DFT results

We ran r²SCAN on NaZr2Cl6 [P-31m, no. 162] and found that its density of states within about 0.2 eV of the Fermi level is 0.966 states/eV per atom.
When Co4Al3Ni [Immm, no. 71] is calculated with r²SCAN, the density of states within about 0.2 eV of the Fermi level is 0.524 states/eV per atom, the spin polarisation near the Fermi level is -38.11 % and the largest spin moment on one atom is 1.880 μB.
When V2CO [P63/mmc, no. 194] (+3.6% [0001]/[1-100] shear strain) is calculated with MS-B86bl, the density of states within about 0.2 eV of the Fermi level is 0.549 states/eV per atom.
When β-MoGe2 [I4/mmm, no. 139] is calculated with HSE, the density of states within about 0.2 eV of the Fermi level is 0.068 states/eV per atom, the shear modulus (Hill average) is 159.0 GPa, the Young's modulus (Hill average) is 372.1 GPa, the elastic constant C11 is 357.6 GPa, the elastic constant C12 is 111.8 GPa and the elastic constant C13 is 88.90 GPa.